Computed values

Formula; Space group; Theory; Result
MnV3Sb2(PO4)6; P1; r2SCAN+U; "second-order elastic constant C11 105 GPa; second-order elastic constant C12 12.2 GPa; second-order elastic constant C13 49.2 GPa; second-order elastic constant C22 99.1 GPa; second-order elastic constant C23 49.4 GPa; second-order elastic constant C33 74.7 GPa"
BaMg2Zn2; C2/m; r²SCAN; second-order elastic constant C46 2.4 GPa
La8Si3Te4S; R-3m; r2SCAN+rVV10; "second-order elastic constant C11 105 GPa; second-order elastic constant C12 31.4 GPa; second-order elastic constant C13 45.9 GPa; second-order elastic constant C33 93.7 GPa; second-order elastic constant C44 50.4 GPa; second-order elastic constant C14 -20.2 GPa"
TiW; Cmmm; r²SCAN; "second-order elastic constant C44 61.9 GPa; second-order elastic constant C55 28.8 GPa; second-order elastic constant C66 71.2 GPa"